Calculated properties

CsHgTlCl6 (space group P312), +2% uniaxial strain along [11-20]; MVS; theoretical band gap: 3.37 eV
BTe (space group Fmm2), +1.12% shear strain between [010] and [100]; DFT-HSE06; theoretical smallest direct gap: 3.173 eV
MoRu3 (space group Pmm2); DFT-HSE06; theoretical band gap: 0.00 eV
TlVN2 (space group Fd-3m); B3LYP (remark: without LO-TO splitting); top optical phonon: 1081 cm⁻¹
CaInGaTe4 (space group I-4); DFT (LDA); hole mass (harmonic mean over directions): 0.485 m_e
HgMg2Zn2SeTe4 (space group Cm), +2% biaxial strain in the (010) plane, other dimensions held; DFT-HSE06; theoretical smallest direct gap: 1.001 eV
AsAuF6 (space group Fm-3m); SevenNet-l3i5 (machine-learned potential); energy of formation: -1.67 eV per atom
PbHgSe2 (space group Pnma); SCAN; theoretical band gap: 0.84 eV
CoAgCu2 (space group P2/m); WC; net moment: 0.35 μB per atom
Fr2NiF6 (space group Fm-3m), +1.5% biaxial strain in the (001) plane; DSH; theoretical band gap: 8.25 eV
VFe5Al4 (space group P4/mmm); DFT-PBEsol; density: 6.364 g/cm³; mean distance to the nearest neighbour: 2.444 Å; lattice constant a: 2.835 Å; lattice constant c: 14.22 Å; mean distance from the V site to its 8 nearest neighbours: 2.415 Å
SnGa4S7 (space group Pc), -2% biaxial strain in the (001) plane; DFT-r2SCAN; longest distance from Ga to its first shell of neighbours: 2.336 Å; strain normal to the (001) plane: 0.827 %